DFT results

## Ru3Si (P4/mmm), (110) surface
DFT (r2SCAN) results
surface energy γ: 2.49 J/m^2

## Zn3In3GaAs4Te3 (No. 146)
r²SCAN+rVV10 results
bulk modulus K: 57 GPa

## B2AsP (Pna21)
r²SCAN+rVV10 results
total magnetic moment per atom: 0.00 μ_B/atom

## cadmium chloride CdCl2 (No. 166)
r²SCAN+rVV10 results
interband spacing to the next-higher band at the electron band edge: 2.61 eV
smallest energy separation to the next band among states near the valence band maximum: 0.00 eV
m_h* along the lightest direction: 1.05 m_0
effective hole mass m_h* along the direction of largest mass: 2.46 m_0
abs(E_v↑ − E_v↓): 0.00 eV
vertical energy spacing from the valence band edge to the next band below: 0.09 eV